First-principles data

Within rev-vdW-DF2, the band of the bend of CH bonded to two C and Ru (mixed with the C-C stretch of CH bonded to two C and Ru; the 4th highest in wavenumber of 5 such; 2 modes per cell) at the reacting site before the step O-Ru(C5H5)* + H2O + H2O → O-Ru(OH)* + CpH + H2O (earlier: RuCp2 binds at O-H and loses Cp as CpH) on OH-terminated α-cristobalite SiO2(101) with 4.9 single Si-OH groups per nm² (simulation cell of 1.6 nm²) (remark: not checked against measurements) is found to have an IR intensity per cell with the field normal to the surface of 26 km/mol.